1. amorphous SiO2 with 4.1 OH per nm², reaction [C4H10O2Si]H* + HfCl4 → [C4H10O2Si]HfCl3* + HCl at a full inhibitor layer of butyltrihydroxysilane (bound by Si(nBu)(OH)3 + H* → SiC4H11O2* + H2O; 2.8 per nm²), less one molecule per cell,, 1.45 nm² cell: r2SCAN+rVV10 (remark: not checked against measurements; one patch of a glass that a learned potential made; the slab has a lower form) transition-state energy relative to the separated reactants -0.93 eV, ETS − EIS, with the adsorbed state as initial state (IS) 0.73 eV, reaction energy before product desorption, relative to the separated reactants -1.02 eV, ΔE, separated reactants → separated products -0.66 eV